Computed values

Crystal	Space group	System	Method	Remark	Minimum eigenvalue of ΔPij = Pij(saddle) − ⟨Pij(ground state)⟩, averaged over orientations, P being the elastic dipole tensor (positive for expansion) [eV]	ΔP2 (ΔP1 ≤ ΔP2 ≤ ΔP3), principal values of the saddle-point elastic dipole minus the orientation-averaged ground-state dipole, positive = expansive [eV]	Largest principal value of the saddle-point elastic dipole tensor relative to the orientationally averaged ground-state dipole tensor (positive for lattice expansion) [eV]
alpha-quartz GeO2	P3121	Sn migration by the interstitial mechanism, path: the lowest for long-range travel along one line, charge +4	hybrid DFT (HSE06)	depends on the cell's size; a rival form or path lies close; not checked against measurements	-1.9	4.0	6.6
wurtzite beryllium oxide	-	diffusion of interstitial Cr, path: the lowest for long-range travel within one plane, charge +3	hybrid DFT (HSE06)	a rival form or path lies close; the supercell may bias an open shell's anisotropy; not checked against measurements	-8.9	1.3	4.2
θ-alumina	C2/m	diffusion of interstitial Fe, path: the lowest for long-range travel along one line, charge +3	hybrid DFT (HSE06)	a rival form or path lies close; the supercell may bias an open shell's anisotropy; not checked against measurements	-6.9	-1.6	3.1